[PBEsol] orthorhombic Nb₃Mo (Immm): volume = 17 Å³ per atom
[r2SCAN+D3(BJ)] monoclinic As₄Se₅ (P2₁/m), P = 1.5 GPa: volume = 26 Å³ per atom
[PBEsol] ZrTiNb2N2 (Pm), on the lattice of ZrTiMo2N2: resistivity at 300 K = 29 μΩ cm
[TASK] KNaMgSiS4 (I222): mean electron effective mass = 0.68 electron masses
[HISS] tetragonal ZrAgZnIn (P4mm): volume = 19 Å³ per atom
[PET-OMat-S (machine-learned potential)] GaAl2As2Sb (I-4m2): formation energy = -0.3 eV per atom
[PBEsol] hexagonal Hf₂ScN (P6₃/mmc), -2.4% [11-20] uniaxial strain: density of states within about 0.2 eV of the Fermi level = 1.052 states/eV per atom, energy relative to the unstrained cell = 7.396 meV/atom, uniaxial stress, positive in tension = -5.665 GPa
[TPSS] hexagonal Ta₄Co₃ (P6/mmm): formation energy = -0.2 eV per atom
[PET-OMat-S (machine-learned potential)] hexagonal SrLiBi (P-6m2): elastic constant C44 = 12.57 GPa, Poisson's ratio (Hill average) = 0.223, longitudinal speed of sound in a polycrystal = 3.091 km/s, transverse speed of sound in a polycrystal = 1.845 km/s, elastic Debye temperature = 193.7 K
[MACE-MPA-0 (machine-learned potential)] Ag2ZnSiS2Se2 (C2): shear modulus (Hill average) = 16.15 GPa, Young's modulus (Hill average) = 43.81 GPa, Poisson's ratio (Hill average) = 0.356, longitudinal speed of sound in a polycrystal = 3.899 km/s, transverse speed of sound in a polycrystal = 1.844 km/s, elastic Debye temperature = 216.6 K
[optB88-vdW] LuAlBr4Cl2 (C2): formation energy = -2.0 eV per atom
[PBEsol+D3(BJ)] Cs2ZnPbCl6 (Fm-3m): mean electron effective mass = 0.33 electron masses
[r2SCAN] orthorhombic HfTiN₂ (Pmma), constrained to the HfMoN₂ lattice: mean distance to the nearest neighbour = 2.212 Å, mean distance from the Ti site to its 6 nearest neighbours = 2.216 Å
[PBEsol] CdHg3ZnS5 (R3m), at 0.5 GPa (remark: without LO-TO splitting): highest zone-center phonon frequency = 321 cm⁻¹
[r2SCAN] tetragonal Mg₂TaIn (P4/mmm), constrained to the Mg₂HfIn lattice: mean distance to the nearest neighbour = 3.059 Å, mean distance from the Ta site to its 12 nearest neighbours = 3.098 Å
[PBEsol] Y2NiZn (Amm2): volume = 21 Å³ per atom